[r2SCAN] NbCo3 (R-3m): calculated band gap = 0.00 eV
[HSE06+D3] In2Ga4Te5Se (Cm), (010) plane strained biaxially by +3%: calculated band gap = 1.61 eV